* TaN (tantalum nitride) (P-6m2), random distribution of Al on the Ta sublattice, Ta-site fraction 6%, overall site fraction 2.9/100, no phonons, direction-averaged: LDA + Kubo-Greenwood on PBEsol geometries (remark: not checked against measurements; over 15% unsure, as the sampled cells differ; unreliable and perhaps mostly an artifact, as the method gives even the perfect crystal a sizable resistivity; the host has few or slow carriers, so it may be off severalfold) residual resistivity 401 μΩ cm, residual resistivity per defect concentration 140 μΩ cm per % of sites
* NiSi (nickel monosilicide) (Pnma), random vacancies on the Si sublattice, Si-site fraction 6%, overall site fraction 3.1/100, no phonons, direction-averaged: LDA + Kubo-Greenwood on PBEsol geometries (remark: not checked against measurements; a cell changed shape, which a film might not allow) residual resistivity 35.7 μΩ cm, residual resistivity per defect concentration 11 μΩ cm per % of sites